Calculated properties

compound, space group, functional, electron band mass [m₀]
pyrargyrite Ag3SbS3, R3c, GGA-PBEsol, 0.41
Mg₃SSeTe, "Imm2, orthorhombic", GGA-PBEsol, 0.21